Computed values

* intermetallic TiRhAg2Al8 (P422): GGA-PBEsol (remark: without LO-TO splitting) highest zone-center phonon 347 cm⁻¹
* V3Ag4 (P6/mmm): r2SCAN+SOC volume 15.5 Å³ per atom
* sodium silver gallium sulfide NaAgGa2S4 (I-4): GGA-PBEsol shear modulus (Hill average) 15.92 GPa, Young's modulus (Hill average) 43.56 GPa, elastic constant C11 80.80 GPa, elastic constant C12 48.61 GPa, elastic constant C13 49.04 GPa
* InGa3PBi3 (Amm2): r2SCAN+D4 formation energy 0.01 eV per atom
* TlSbS3 (Cmc21): PET-OMat-S+D3(BJ) (machine-learned potential) (remark: without LO-TO splitting) highest zone-center phonon 294 cm⁻¹
* Ca3AlO (Pm-3m), -0.5% uniaxial strain along [110]: HSE (remark: doubtful: the k-mesh, or the interpolation on it, may be too coarse; without LO-TO splitting) highest zone-center phonon 285 cm⁻¹
* Pb3Sn2SeTe4 (R3m): PET-OMAD-S (machine-learned potential) elastic constant C44 41.64 GPa, Poisson's ratio (Hill average) 0.286, longitudinal speed of sound in a polycrystal 3.022 km/s, transverse speed of sound in a polycrystal 1.655 km/s, elastic Debye temperature 174.1 K
* intermetallic Sc3RuRh2Ga3 (P-62m): PET-OMAD-S (machine-learned potential) (remark: without LO-TO splitting) highest zone-center phonon 259 cm⁻¹
* manganese iridium telluride MnIrTe (F-43m): r²SCAN elastic Debye temperature 215.6 K
* calcium magnesium selenide Ca2MgSe3 (P-3m1): GGA-PBEsol formation energy -1.77 eV per atom
* In2Sb2S3Te3 (R-3m), in the unit cell of Bi2Sb2S3Te3: rVV10 lowest optical phonon at the zone centre (negative if imaginary) -113.1 cm⁻¹
* barium zinc germanide BaZnGe (P63/mmc), (0001) biaxial strain, ε = +1.6%: HSE lowest optical phonon at the zone centre (negative if imaginary) 64.62 cm⁻¹